{"compound": "AuGeSc", "space_group": "P4/nmm", "method": "PBE", "cell parameter a [Å]": 4.739, "c [Å]": 5.910, "D_calc [g/cm3]": 7.871, "average nearest-neighbor distance ⟨d_NN⟩ [Å]": 2.783, "shortest interatomic distance d_min [Å]": 2.764}
{"compound": "YbTe", "space_group": "Fm-3m", "method": "r2SCAN", "cell parameter a [Å]": 6.275, "D_calc [g/cm3]": 8.081, "average nearest-neighbor distance ⟨d_NN⟩ [Å]": 3.138, "shortest interatomic distance d_min [Å]": 3.138, "experimental value": "a = 6.353 Å (NaCl type)"}
{"compound": "Be3O4Zn", "space_group": "Amm2", "method": "PBE", "cell parameter a [Å]": 2.799, "b-axis length [Å]": 6.793, "c [Å]": 7.273}
{"compound": "GeSi2", "space_group": "P1", "method": "PBE", "cell parameter a [Å]": 3.920, "b-axis length [Å]": 6.475, "c [Å]": 10.36}
{"compound": "BaCd11", "space_group": "I41/amd", "method": "r2SCAN", "cell parameter a [Å]": 12.06, "c [Å]": 7.795, "experimental value": "a = 12.02, c = 7.74 Å (BaCd11 type, X-ray diffraction)"}
{"compound": "AlInPSb", "space_group": "P-4m2", "system": "S_P defect (next to 4 Al), 1/8 substitution", "method": "PBEsol", "cell parameter a [Å]": 4.273, "c [Å]": 11.87, "mean dopant–neighbour distance over the 4 closest atoms [Å]": 2.496, "change in average atomic volume [%]": 0.237}
{"compound": "silver ferrite (AgFeO2)", "space_group": "R-3m", "system": "Mn_Fe defect, 25% Mn-doped", "method": "PBEsol", "cell parameter a [Å]": 2.821, "c [Å]": 18.93, "mean dopant–neighbour distance over the 6 closest atoms [Å]": 1.917, "change in average atomic volume [%]": 0.578}
{"compound": "AlGaInP3", "space_group": "P3m1", "method": "PBEsol", "cell parameter a [Å]": 3.956, "c [Å]": 9.704, "D_calc [g/cm3]": 3.845, "average nearest-neighbor distance ⟨d_NN⟩ [Å]": 2.384, "shortest interatomic distance d_min [Å]": 2.345}
{"compound": "Ga2AlAs2Sb", "space_group": "P1", "method": "PBE", "cell parameter a [Å]": 4.179, "b-axis length [Å]": 7.227, "c [Å]": 11.02}
{"compound": "Ge3N8Si2Sn", "space_group": "Pm", "method": "PBE", "cell parameter a [Å]": 8.066, "b-axis length [Å]": 3.106, "c [Å]": 8.153}
{"compound": "AsCa3Cl3", "space_group": "Pm-3m", "system": "O_Cl defect, 1/12 substitution", "method": "r2SCAN", "cell parameter a [Å]": 5.712, "mean dopant–neighbour distance over the 4 closest atoms [Å]": 2.359, "change in average atomic volume [%]": -2.060}
{"compound": "ordered Ta0.5Nb0.5N", "space_group": "P-6m2", "method": "LDA", "cell parameter a [Å]": 2.917, "c [Å]": 5.701, "D_calc [g/cm3]": 11.93, "average nearest-neighbor distance ⟨d_NN⟩ [Å]": 2.204, "shortest interatomic distance d_min [Å]": 2.202}
{"compound": "w-boron nitride", "system": "with +1.5% equibiaxial strain applied parallel to (0001)", "method": "PBEsol", "cell parameter a [Å]": 2.580, "c [Å]": 4.198, "experimental value": "unstrained BN (wurtzite, P63mc): a = 2.55 Å (300 K)"}
{"compound": "CuInS2", "space_group": "P63/mmc", "method": "PBEsol", "cell parameter a [Å]": 3.859, "c [Å]": 13.93}
{"compound": "Nb2Se5Te3W2", "space_group": "P3m1", "system": "I_Te defect (site 1 of 3), 1/9 substitution", "method": "PBE+D3(BJ)", "cell parameter a [Å]": 3.427, "c [Å]": 25.94, "mean dopant–neighbour distance over the 3 closest atoms [Å]": 2.763, "change in average atomic volume [%]": -0.326}
{"compound": "GaAlSb2", "space_group": "R3m", "system": "Zn substituting for Al, 1 in 7", "method": "PBEsol", "cell parameter a [Å]": 4.318, "c [Å]": 21.32, "mean dopant–neighbour distance over the 4 closest atoms [Å]": 2.603, "change in average atomic volume [%]": -0.588}